First-principles data

## Hf6CoTe2 (space group P-62m), on the lattice of Hf6CoSe2
r2SCAN+rVV10 results
average DOS within approximately ±0.2 eV of the Fermi level: 0.467 states/eV per atom

## CGaHf2 (space group No. 160), at 4 GPa
WC results
remark: doubtful: the average over energy may be far from the value at the Fermi level itself, and can even change the other way
average DOS within approximately ±0.2 eV of the Fermi level: 0.279 states/eV per atom

## AuS2V (space group No. 166), at 10 GPa
AM05 results
average DOS within approximately ±0.2 eV of the Fermi level: 0.427 states/eV per atom
average Fermi velocity: 3.859 10⁵ m/s

## AgGd2Zn (space group No. 123), +2% biaxial strain in the (001) plane
PBEsol+U results
average DOS within approximately ±0.2 eV of the Fermi level: 0.722 states/eV per atom
average Fermi velocity: 3.685 10⁵ m/s
near-EF spin polarization: 25.84 %
maximum site-projected spin moment: 7.025 μB

## Bi2GaTi3Zr3 (space group No. 189)
PBEsol results
average DOS within approximately ±0.2 eV of the Fermi level: 0.368 states/eV per atom

## AgAl4Co3 (space group No. 123)
vdW-DF3-opt1 results
average DOS within approximately ±0.2 eV of the Fermi level: 0.482 states/eV per atom

## K2LaRuO6 (space group Fm-3m)
PBEsol results
average DOS within approximately ±0.2 eV of the Fermi level: 0.447 states/eV per atom
Voigt–Reuss–Hill shear modulus: 45.10 GPa
modulus of elasticity (Hill average): 119.6 GPa
elastic stiffness coefficient c11: 244.2 GPa
elastic stiffness coefficient c12: 49.59 GPa
elastic stiffness coefficient c44: 25.39 GPa

## Fe2Ni5Pd2 (space group No. 12)
HSE06 results
average DOS within approximately ±0.2 eV of the Fermi level: 0.324 states/eV per atom
near-EF spin polarization: -37.48 %
maximum site-projected spin moment: 3.460 μB

## As2SbSc4Se (space group No. 10), +3.6% biaxial strain in the (001) plane, other dimensions held
mBEEF results
average DOS within approximately ±0.2 eV of the Fermi level: 0.324 states/eV per atom

## OSc2Ti (space group No. 194), on the lattice of Sc2ZrO
PBEsol results
average DOS within approximately ±0.2 eV of the Fermi level: 0.990 states/eV per atom

## S4SnW (space group No. 8)
rev-vdW-DF2 results
average DOS within approximately ±0.2 eV of the Fermi level: 0.348 states/eV per atom

## Al4CuNb5 (space group No. 123), +1.6% biaxial strain in the (110) plane, other dimensions held
optPBE-vdW results
average DOS within approximately ±0.2 eV of the Fermi level: 0.630 states/eV per atom
ΔE vs. the undeformed cell: 7.162 meV/atom
half-trace of the in-plane stress tensor (compression negative): 4.361 GPa